Computed values

* amorphous InGaZnO4, O atom (of a hydroxyl; neighbours Ga at 1.98 Å (which has 5 O), In at 2.14 Å (6 O); H at 0.988 Å; 0.99 Å from the defect) at interstitial H (charge -1; as a hydroxyl; nearest metals Ga at 2.5 Å, In at 2.6 Å, Zn at 2.8 Å, Zn at 2.9 Å and In at 3.1 Å): HSE06 ΔSCF on r²SCAN geometries (remark: a learned potential made the glass; it may ionize in a larger cell; metals trap two of the electrons, and in HSE06 such forms are almost never as stable as charge +1; without the cell's charged background, about 0.2 eV higher per unit of positive charge) core-level O 1s binding-energy shift (relative to its element's mean in the defect-free film) 0.74 eV